DFT results

According to DFT-r2SCAN, Zr3Ta14Mn13 [P4/mmm, no. 123] has a G of 101 GPa and a modulus of elasticity of 260 GPa. According to PBEsol+DMFT at 600 K, paramagnetic, V4(BO4)(PO4) [F-43m, no. 216] (double counting: following, bands: pbesol, kelvin: 600) has a paramagnetic bandgap E_g calculated with DMFT of 1.6 eV, a largest screened local moment along one axis from paramagnetic DMFT of 2.79 μB and a largest instantaneous local magnetic moment along one axis from DMFT of 2.90 μB. According to DFT-HSE06, Ni2PtO4 [Cmmm] has a computed smallest direct band-gap energy E_g,dir of 3.91 eV, a ρ_calc of 8.21 g/cm^3 and an energy above the convex hull of competing phases of 12 meV atom⁻¹. According to DFT-r2SCAN, Ti3BO [R-3m] has a bulk modulus B_0 of 190 GPa. At the DFT-r2SCAN level, Co2GaB [Pmm2, no. 25] shows a volume of 9.7 Å^3/atom. At the DFT-r2SCAN level, Zn5MnO5(OH)6F [P3m1] shows a volume of 10.3 Å^3/atom. According to r2SCAN+rVV10, Cu4WSe5 [P3, no. 143] has a ρ_calc of 7.13 g/cm^3, an energy above the convex hull of competing phases of 46 meV atom⁻¹, an energy of cohesion of 4.11 eV per atom and a density of states at the Fermi level of 0.43 per eV per atom. At the r2SCAN+rVV10 level, MgCoTe3 [P2_1, no. 4] shows a volume of 26.2 Å^3/atom. According to DFT-r2SCAN, FeO2 [Pbcn, no. 60] has a G of 103 GPa and a modulus of elasticity of 264 GPa. At the DFT-r2SCAN level, CuSiP2 [I-42d] shows a volume of 17.7 Å^3/atom. According to DFT-r2SCAN, PtAlNbO6 [P2_12_12, no. 18] has a ρ_calc of 7.24 g/cm^3, an energy above the convex hull of competing phases of 38 meV atom⁻¹ and an energy of cohesion of 5.87 eV per atom. At the DFT-r2SCAN level, the (0001) facet of CaScO2 [R-3m, no. 166] shows a work function Φ of 3.54 eV. According to LAK, LiCaP [P4/nmm, no. 129] has a ρ_calc of 2.25 g/cm^3 and an energy above the convex hull of competing phases of 15 meV atom⁻¹. According to r2SCAN+rVV10, Ni2·H2O [Cmm2] (remark: the magnetic order is undecided) has a maximum local moment m_max of 0.90 μB, a volume magnetization μ_0M of 0.42 T, a magnitude of the spin polarization at the Fermi level of 75 % and an energetic preference for ferromagnetism over the lowest-lying alternative ordering of 0.0 meV per magnetic atom. At the DFT-r2SCAN level, NiSe [P4_2/mmc, no. 131] shows a ρ_calc of 6.17 g/cm^3, an energy of cohesion of 3.82 eV per atom and a density of states at the Fermi level of 0.271 per eV per atom. In experiments on NiSe (phase not stated), the density is 7.36 g/cm³ and the cohesive energy is 728 kJ/mol (heats of formation). At the DFT-r2SCAN level, Ca5CAs2 [P-62m, no. 189] shows a ΔH_f of -0.82 eV per atom.